a wurtzite AlN(0001) film sandwiched between O-terminated IrO2(101) electrodes under short-circuit conditions (8 cation monolayers, rutile-phase IrO2 epitaxially strained to the film, monodomain) was studied in r2SCAN+rVV10 (remark: not checked against measurements; an electrode reconstructed; an interface reacted), where its ratio of the out-of-plane polarization in the middle of the film to that of the bulk equals 99 %. A C-for-O substitution (C_{O}) in trigonal YOF (growth conditions chosen to minimise the dopant's formation energy, chemical potentials of -0.14 eV (C) and -5.94 eV (O) referenced to the elements) was studied in r2SCAN with HSE06 band edges (remark: an unsure finite-size correction; not checked against measurements), where its energy of formation for net charge +6 with the electron chemical potential at the VBM equals -12.00 eV and its energy of formation for net charge +4 with the electron chemical potential at the VBM equals -8.07 eV. Within transition-state theory on ωB97M(2)//PBE0-D3(BJ), the gas-phase reaction In(OtBu)3 + H2S → In(OtBu)2(SH) + tBuOH (remark: not checked against measurements; the reactants first form a complex; the barrier from the reactants' complex may be much higher) is found to have a common logarithm of the pseudo-unimolecular rate constant in s⁻¹ at 200 °C with the co-reactant at 100 Pa of 6.5, a common logarithm of the pseudo-unimolecular rate constant in s⁻¹ at 300 °C with the co-reactant at 100 Pa of 5.7 and a common logarithm of the pseudo-unimolecular rate constant in s⁻¹ at 400 °C with the co-reactant at 100 Pa of 5.2. A Zn atom (bonded to 3 O; to 4 O without the defect; 2.94 Å from the defect) at interstitial H (charge -1; as a hydroxyl; nearest metals In at 2.6 Å, Zn at 2.6 Å, In at 2.7 Å, In at 2.8 Å and Zn at 2.9 Å) in amorphous multicomponent oxide with In, Ga and Zn cations in a mole ratio of 10:1:1 was studied in HSE06 on r2SCAN geometries (remark: such values missed their lab check; a learned potential made the glass; it may ionize in a larger cell; metals trap two of the electrons, and in HSE06 such forms are almost never as stable as charge +1), where its zinc-67 quadrupolar coupling C_Q equals 49.3 MHz. An O atom (bonded to 2 Si at 1.62 to 1.64 Å with an angle of 132°; 5.3 Å from the defect's centre; 1.6 Å into the amorphous SiO2 from the interface) at a regular Si-Si bond with added F (charge 0; spin moment 1 μB; 0.5 Å into the Si from the interface) in a stack of atomistic model 3 of SiO2 on the (001) surface of silicon was studied in HSE06 ΔSCF (remark: atoms' shifts narrowly missed their lab check; one small model of the interface; the mean of any spin-split line; the passivant doesn't stay bonded at the defect; the named bond stays whole, and another breaks), where its O 1s binding energy shift with respect to the same atom without the defect equals -0.09 eV. atomic C overlayer on Si-terminated TiSi2(111), Strukturbericht type C54 (surface cell area 1.36 nm²) was studied in rev-vdW-DF2 (remark: the surface itself rearranges; lies above a mixture of thinner and denser layers in rev-vdW-DF2), where its work function at an adsorbate density of 8.8 nm⁻² equals 4.62 eV, its q_Bader per adsorbate (average, 8.8 nm⁻²) equals -2.23 e, its work function at an adsorbate density of 9.5 nm⁻² equals 4.62 eV and its q_Bader per adsorbate (average, 9.5 nm⁻²) equals -2.24 e. the aqueous equilibrium [HfCl2(H2O)5]²⁺ + Cl⁻ ⇌ [HfCl3(H2O)5]⁺ was studied in ωB97M-V/SMD//B3LYP-D4 with no outer waters (remark: this method missed its lab check; the method's mean absolute error on like measurements is 8.1 log units), where its log₁₀ K_bind (25 °C) equals 7.2 and its ΔG°_rxn(25 °C) equals -41.1 kJ mol⁻¹. MeSO3H adsorbed on hydroxylated monoclinic HfO2(-111), with 2.3 terminal OH and 2.3 bridging OH per nm² (coverage 0.76 per nm², reacted: split into CH3SO3 (on Hf) and H (on O), 1 O-H bond opened) was studied in ωB97M-V//r2SCAN+rVV10 (remark: not checked against measurements; other products may be lower), where its reactive adsorption energy relative to the gas-phase molecule (negative = exothermic) equals -2.72 eV. Within LDA, Sr-doped monoclinic HfO2 (P21/c) with Sr on 6.25% of cation sites and charge-compensating vacancies on 3.12% of O sites (polar-phase (001) in-plane lattice, ε∥ = 0%, this phase in its lowest-energy epitaxial orientation, single quasirandom Hf30Sr2O62 supercell) (remark: not checked against measurements) is found to have a calculated band-gap energy (counting any defect levels) of 3.35 eV. Within r2SCAN+rVV10, isopropoxodimethylaluminium adsorbed on a full inhibitor layer of bis(dimethylamino)dimethylsilane (bound by SiMe2(NMe2)2 + H* → SiC4H12N* + C2H7N; 1.8 per nm²), less one molecule per cell, on amorphous Al2O3 with 7.2 OH/nm² (1.11 nm² supercell) (remark: not checked against measurements; one patch of a glass that a learned potential made; the slab has a lower form) is found to have a molecular adsorption energy (negative if bound) of -2.52 eV. antipolar orthorhombic (Pbca) Hf0.5Zr0.5O2 with Si on 6.25% of the cation sites (clamped to the polar phase's (111) plane at -2% biaxial strain, in its own lowest orientation, one quasi-random Hf15Zr15Si2O64 cell) was studied in r2SCAN+rVV10 (remark: not checked against measurements), where its shortest edge length of the pseudo-cubic unit cell equals 4.969 Å, its bpc (apc ≤ bpc ≤ cpc) equals 5.030 Å and its longest edge of the pseudocubic cell equals 5.181 Å. the reaction TaCp(CO)4* → TaCp(CO)3* + CO* on Al-terminated Al3Ta(110) was studied in harmonic transition-state theory on rev-vdW-DF2 (remark: this method missed its lab check on barriers), where its 200 °C forward rate constant, log10(k/s⁻¹) equals 8.8, its 300 °C forward rate constant, log10(k/s⁻¹) equals 9.3, its 400 °C forward rate constant, log10(k/s⁻¹) equals 9.6, its base-10 logarithm of the per-site reverse rate constant in s⁻¹ at 300 °C and unit coverages equals -0.1 and its reactive sticking coefficient at 300 °C (log10) equals -2.0. Within r2SCAN+rVV10, acetone adsorbed on bare RuO2(110) (coverage 0.85 × 10¹⁴ cm⁻², molecular state) (remark: the slab's magnetism is unchecked; the slab's magnetism is probably much exaggerated) is found to have an E_def,surf of 0.09 eV, a deformation energy of the adsorbate of 0.10 eV, a ΔE_int of the deformed adsorbate and slab of -1.86 eV and an Ec^nl contribution to E_ads of -0.37 eV. An O atom (in CH3O2S; bonded to S, and to 2 Co of the surface) of reacted MeSO3H (split into CH3O2S (on Co) and OH (on Co)) on pristine Co(0001) (adsorption density 1.19 nm⁻²) was studied in RPBE ΔSCF on r2SCAN+rVV10 geometries (remark: not checked against measurements; other products may be lower), where its core-level O 1s binding-energy shift (relative to O bonded to S in gaseous MeSO3H, after adding the adsorbate-free surface's work function) equals -2.56 eV. Within LDA, perovskite CaTiO3 with 5 Sn for Ti in 8 formula units (one quasi-random cell, stress-free, space group P1, pseudocubic axes a ≤ b ≤ c) (remark: not checked against measurements; the cell is polar, so this may be a frozen ferroelectric's response; includes local shifts around the defects) is found to have a formal-charge ionic polarization of 3.9 μC cm⁻². Within PBEsol ΔSCF on HSE06 geometries, an O atom (bonded to 3 Al at 1.82 to 1.91 Å; 5.2 Å from the defect's centre; 1.4 Å into the amorphous Al2O3 from the interface at the N face (000-1) of Al0.25Ga0.75N) at an O vacancy (charge +2; 2.9 Å into the amorphous Al2O3 from the interface at the N face (000-1) of Al0.25Ga0.75N) in a stack of Al2O3 on (0001) Al0.25Ga0.75N (remark: atoms' shifts narrowly missed their lab check; one small model of the interface; the glass has partly ordered; includes a wider rearrangement of the stack; atoms move off their sites) is found to have an EB − ⟨EB⟩ for O 1s (average taken inside the amorphous Al2O3 without the defect) of 1.45 eV, an initial-state component of the O 1s binding-energy shift, referenced to the average peak position inside the pristine a-Al2O3 of 1.71 eV and a final-state term in ΔEB(O 1s), taking the interior mean of the defect-free amorphous Al2O3 as zero of -0.26 eV.